- nickel, (110)-oriented slab, approximately 9 Å thick, with Co on the outermost Ni sites: GGA-PBEsol electronic density of states near the Fermi level (within about 0.2 eV) 1.514 states/eV per atom, spin polarisation in the vicinity of the Fermi level -77.59 %, highest spin moment of any atom 1.951 Bohr magnetons
- AuMg₃, (0001)-oriented slab, approximately 8 Å thick, with Hg on the outermost Mg sites: GGA-PBEsol electronic density of states near the Fermi level (within about 0.2 eV) 0.395 states/eV per atom
- Ni₃Pd, (111)-oriented slab, approximately 8 Å thick, with Co on the outermost Ni sites: GGA-PBE electronic density of states near the Fermi level (within about 0.2 eV) 1.300 states/eV per atom, spin polarisation in the vicinity of the Fermi level -77.74 %, highest spin moment of any atom 1.902 Bohr magnetons
- B32 CdLi (111), 15.5 Å thick: GGA-PBEsol electronic density of states near the Fermi level (within about 0.2 eV) 0.365 states/eV per atom
- tetragonal Co₂Ge₂Y (100) in I4/mmm, No. 139, 3.9 Å thick: GGA-PBEsol electronic density of states near the Fermi level (within about 0.2 eV) 0.936 states/eV per atom
- AuPd, (112̄0)-oriented slab, thickness ≈ 7 Å, indexed as {110} in the underlying cubic cell: GGA-PBE electronic density of states near the Fermi level (within about 0.2 eV) 0.775 states/eV per atom
- NiAs-type titanium monosulfide (101̄0), 8.3 Å thick: LDA electronic density of states near the Fermi level (within about 0.2 eV) 1.113 states/eV per atom
- Cu2TlSe2 in I4/mmm, (100) surface, 3.8 Å film: r2SCAN+SOC electronic density of states near the Fermi level (within about 0.2 eV) 0.262 states/eV per atom